{"compound": "BaMnSb2", "space_group": "I4/mmm", "method": "PET-OMat-S (machine-learned potential)", "remark": "not the ground state", "enthalpy of formation [eV per atom]": -0.5}
{"compound": "Cu2OSe", "space_group": "P-6m2", "method": "DFT (PBE)", "enthalpy of formation [eV per atom]": -0.1}
{"compound": "VScLa2O6", "space_group": "P4/mmm", "method": "DFT (PBE)", "remark": "doubtful: it includes the strain energy of another functional's geometry", "enthalpy of formation [eV per atom]": -3.1}
{"compound": "Ge2SSe", "space_group": "R-3m", "method": "DFT-LDA", "enthalpy of formation [eV per atom]": -0.3}
{"compound": "AuAgCl2", "space_group": "R-3m", "method": "DFT (PBE)", "remark": "doubtful: it includes the strain energy of another functional's geometry", "enthalpy of formation [eV per atom]": -0.1}
{"compound": "ZrAl2BaO6", "space_group": "P4/mmm", "method": "MACE-MPA-0 (machine-learned potential)", "enthalpy of formation [eV per atom]": -3.0}
{"compound": "Ga2InAl5P2As6", "space_group": "Pm", "method": "DFT (PBEsol)", "enthalpy of formation [eV per atom]": -0.4}
{"compound": "GdRh4Al2Ge4", "space_group": "I-42m", "method": "PBE+U", "enthalpy of formation [eV per atom]": -0.7}
{"compound": "Zn3Se2Te", "space_group": "P-3m1", "method": "DFT (PBEsol)", "enthalpy of formation [eV per atom]": -0.3}
{"compound": "vanadium(II) sulfide", "space_group": "Cmcm", "observed": "VS (B8, P63/mmc): formation enthalpy = -188 kJ/mol, or -0.974 eV/atom (298 K)", "method": "DFT (PBEsol)", "enthalpy of formation [eV per atom]": -1.0}
{"compound": "Al2Sc2YN5", "space_group": "R3m", "method": "DFT (PBEsol)", "enthalpy of formation [eV per atom]": -1.6}
{"compound": "Ru3Ir", "space_group": "Pm-3m", "method": "PET-OMat-S (machine-learned potential)", "enthalpy of formation [eV per atom]": 0.0}
{"compound": "MoW3S8", "space_group": "P-6m2", "method": "DFT (PBE)", "remark": "doubtful: it includes the strain energy of another functional's geometry", "enthalpy of formation [eV per atom]": -0.9}
{"compound": "ReMoTe4", "space_group": "P-6m2", "method": "rVV10", "enthalpy of formation [eV per atom]": 0.1}
{"compound": "tetragonal barium dioxide", "observed": "formation enthalpy = -630 kJ/mol (tetragonal, 298 K)", "method": "DFT (PBEsol)", "enthalpy of formation [eV per atom]": -1.9}
{"compound": "AlPtRuTi", "space_group": "P4mm", "method": "DFT (PBEsol)", "enthalpy of formation [eV per atom]": -0.9}